First-principles data

[SevenNet-l3i5 (machine-learned potential)] monoclinic NaBiTi2O6 [C2/m, #12]: cell volume per atom = 15.7 Å³ per atom